La-substituted wurtzite Al0.67Sc0.33N (8.33% cation-site substitution), (0001) film at -1% biaxial strain, one quasi-random Al28Sc16La4N48 cell
functional: DFT-PBEsol
remark: not checked against measurements
stiffened longitudinal acoustic velocity along c: 8.00 km s⁻¹

Hf monovacancy in a freestanding 1T-phase HfS2 monolayer
functional: r2SCAN+rVV10
remark: the same atoms are lower as another defect; such values missed their lab check
(0/+2) charge transition level above the VBM: -0.11 eV
(0/+2) charge transition level below the CBM: 1.73 eV
ε(+2/0) vs. vacuum: -6.82 eV

dissociation of adsorbed SiHBr2 into SiBr2* and H* on Si-terminated C54 TiSi2(111)
functional: harmonic transition-state theory on r2SCAN+rVV10//rev-vdW-DF2
remark: the same calculation in rev-vdW-DF2 missed its lab check on barriers
log10 k_fwd (s⁻¹) at 200 °C: 10.4
log10 k_fwd (s⁻¹) at 300 °C: 10.8
log10 k_fwd (s⁻¹) at 400 °C: 11.1
log10(k_rev/s⁻¹) at 300 °C, per site at unit coverages: 9.5

Sc-substituted wurtzite GaN (50% cation-site substitution), (0001) film at -2% biaxial strain, one quasi-random Ga24Sc24N48 cell
functional: DFT-PBEsol
remark: not checked against measurements
stiffened longitudinal acoustic velocity along c: 6.79 km s⁻¹

4H-SiC(0001), with one OH on each top Si atom, band of the symmetric C-H stretch of CH3 bonded to Si (3 modes per cell) at the reacting site after the step O-H* + SiMe3(NMe2) → O-SiMe3* + HNMe2, 1.0 nm² cell
functional: DFT-PBEsol
remark: not checked against measurements; an idealized termination; the product may have lower forms; rough, from few k-points
IR band intensity per simulation cell (sum over both field directions parallel to the surface): 3.8 km/mol

a-SiO2 with a surface OH coverage of 4.1 per nm², reaction O-[C3H9Si]* + Ru(EtCp)2 → O-Ru(EtCp)* + [C3H9Si]EtCp (Ru(EtCp)2 = bis(ethylcyclopentadienyl)ruthenium) at a full inhibitor layer of (diethylamino)trimethylsilane (bound by SiMe3(NEt2) + H* → SiC3H9* + C4H11N; 2.8 per nm²), less one molecule per cell,, 1.45 nm² cell, gas at 10 Pa
functional: transition-state theory on r2SCAN+rVV10
remark: not checked against measurements; a higher saddle may lie on the way; from a constrained structure, not a true saddle; one patch of a glass that a learned potential made; the slab has a lower form; with estimated vibrations
log10 of the pre-exponential factor for the reaction from the adsorbed state in s⁻¹ at 250 °C: 11.1
log10 k_fwd (k_fwd in s⁻¹, adsorbed reactant) at 250 °C: -26.7

amorphous InGaZnO4 quenched at 270 K/ps, H atom (neighbours Ga at 1.57 Å (which has 3 O); nearest O at 2.37 and 2.68 Å) at interstitial H (charge -1; as H on metal; nearest metals Ga at 1.6 Å, Ga at 2.3 Å, In at 2.5 Å, Ga at 3.0 Å and Ga at 3.2 Å)
functional: DFT-r2SCAN
remark: such values missed their lab check, which had only other elements; a learned potential made the glass; usually not the lowest form at this charge
electric quadrupole coupling constant C_Q of the ²H nucleus: 0.074 MHz
ηQ: 0.16

adlayer of MoCp on Si-terminated hexagonal MoSi2(10-11), 1.78 nm² cell
functional: rev-vdW-DF2
remark: the surface itself rearranges
Φ(θ = 3.4 nm⁻²): 3.69 eV
average net Bader charge on each adsorbate at 3.4 nm^-2: 0.16 e
Φ(θ = 4.5 nm⁻²): 3.42 eV
average net Bader charge on each adsorbate at 4.5 nm^-2: 0.11 e

tetragonal PbTiO3 (space group P4mm, no. 99)
functional: G0W0@PBEsol on r2SCAN+rVV10 geometries
remark: not checked against measurements; functionals give different forms of the perovskite cell
calculated E_gap: 3.70 eV

a-Al2O3 with a surface OH coverage of 7.2 per nm², reaction O-H* + MoO2Cl2 → O-MoO2Cl* + HCl at a full inhibitor layer of CF3COOH (bound by CF3COOH + OH* → C2O2F3* + H2O; 3.6 per nm²), less one molecule per cell,, 1.11 nm² cell
functional: optB88-vdW//r2SCAN+rVV10
remark: not checked against measurements; one patch of a glass that a learned potential made; the slab has a lower form
transition-state energy relative to the separated reactants: -0.28 eV
reaction barrier from the adsorbed state: 0.88 eV
reaction energy to the adsorbed products, relative to the separated reactants: -0.65 eV
overall energy change of reaction from isolated reactants to isolated products: -0.21 eV

aqueous-phase scission of the tungsten–oxygen bond in WO2(OH)-OWO2OH (a molecular model for WO3) by NH3, 3 further explicit waters, etchant at 1 mol/L, a path on which the metal first binds the new group
functional: LC-ωPBE-D3(BJ)/SMD//B3LYP-D4
remark: this method missed its lab check; the change with temperature is unreliable; the metal has fewer neighbors than in many solids, so may react far more easily than its film; the metal may hold too few waters; ωB97M-V's barriers on metals are below measured ones; forms with a further bridge, which can be much lower, were left out
lg(k/s⁻¹) per bond from Eyring theory at 80 °C and c(etchant) = 1 mol/L: 1.9

single Al atom on suspended graphene with a hexavacancy (one C6 ring missing) whose 6 rim atoms are each saturated with one H, where it lands
functional: r2SCAN+rVV10
QTAIM charge of Al: 0.81 e
Hirshfeld-partitioned spin magnetization on Al: 0.25 μ_B
total spin moment M_tot: 1 μ_B
shortest aluminum–carbon distance: 2.35 Å